Simulation summary

InMgCuTe₃ (C222₁), temperature: 300 by r²SCAN+rVV10 → max. principal κ_L (300 K, BTE, r2SCAN) 7.08 W/(m K), κ_L (avg., isotopically pure, 300 K, r2SCAN-BTE) 6.50 W/(m K), Γ_4ph/Γ_total of heat-carrying phonons at 300 K (r2SCAN, BTE) 19.2 %, phonon mean free path at 50% cumulative lattice thermal conductivity at 300 K (BTE, r2SCAN) 153.1 nm, a-axis lattice thermal conductivity at 300 K (r2SCAN, phonon BTE) 5.06 W/(m K), lattice thermal cond. κ_latt ∥ b (T = 300 K, r2SCAN, Boltzmann eq.) 7.05 W/(m K)
Sn₃RbAs₃ (Pnma) by r2SCAN → max. principal κ_L (300 K, BTE, r2SCAN) 3.02 W/(m K)